compound  space group  functional  mean polar phonon frequency [cm^-1]
Gd5Y3O12  C2  derived from displacements and Berry phases for the dielectric response (r²SCAN)  289
monoclinic MnNa2GeO4  Pc  derived from displacements and Berry phases for the dielectric response (r²SCAN)  299
monoclinic lithium cobalt phosphate  Cc  derived from displacements and Berry phases for the dielectric response (r²SCAN+U)  294
monoclinic AlNiTeO6  Pc  derived from displacements and Berry phases for the dielectric response (r²SCAN+U)  395
tetragonal V3K2O8  P4bm  derived from displacements and Berry phases for the dielectric response (r²SCAN)  66
wolframite-type MnMoO4  P2/c  derived from displacements and Berry phases for the dielectric response (r²SCAN+U)  236
La3FeO6  Cmc21  derived from displacements and Berry phases for the dielectric response (r²SCAN)  197